Computed values

Pb3SiC2 (P3m1), at p = 3 GPa
functional: PBE
a: 3.356 Å
lattice parameter c: 12.37 Å
calculated density: 9.275 g/cc
avg. NN distance rNN: 2.251 Å
mean radius of the first coordination shell around the lead site: 2.350 Å

TiPtSi2 (Pmn21), +0.75% biaxial strain in the (001) plane
functional: PBE
a: 4.073 Å
lattice parameter b: 5.700 Å
lattice parameter c: 5.078 Å
calculated density: 8.428 g/cc
avg. NN distance rNN: 2.556 Å
shortest Ti nearest-neighbour distance: 2.616 Å

PtPdAuCd (P2/m)
functional: PBEsol
a: 4.842 Å
lattice parameter b: 2.888 Å
lattice parameter c: 4.890 Å
calculated density: 15.67 g/cc
avg. NN distance rNN: 2.819 Å
lattice parameter β (conventional cell): 108.8 deg

Sn3SiC2 (P3m1), at p = 0.5 GPa
functional: r2SCAN
a: 3.258 Å
lattice parameter c: 12.35 Å
calculated density: 5.970 g/cc
avg. NN distance rNN: 2.125 Å
mean radius of the first coordination shell around the tin site: 2.423 Å

In6AlAs7 (I-4m2), -1.5% uniaxial deformation along [110]
functional: PBEsol
a: 4.246 Å
lattice parameter c: 42.31 Å
calculated density: 5.402 g/cc
avg. NN distance rNN: 2.596 Å
shortest As nearest-neighbour distance: 2.494 Å
largest As–ligand distance in the first coordination shell: 2.632 Å

Y3Sc2InN6 (Cm), biaxially strained by -1.5% in the (010) plane
functional: PBEsol
a: 16.88 Å
lattice parameter b: 3.361 Å
lattice parameter c: 5.702 Å
calculated density: 6.049 g/cc
avg. NN distance rNN: 2.283 Å
shortest In nearest-neighbour distance: 2.314 Å

Ta2NbGe6 (C222)
functional: PBEsol
a: 4.937 Å
lattice parameter b: 8.551 Å
lattice parameter c: 6.753 Å
calculated density: 10.38 g/cc
avg. NN distance rNN: 2.657 Å
shortest Ta nearest-neighbour distance: 2.670 Å

Ru7Co (Amm2), -0.5% uniaxial deformation along [001]
functional: PBEsol
a: 2.679 Å
lattice parameter b: 8.409 Å
lattice parameter c: 9.173 Å
calculated density: 12.32 g/cc
avg. NN distance rNN: 2.583 Å
shortest Ru nearest-neighbour distance: 2.573 Å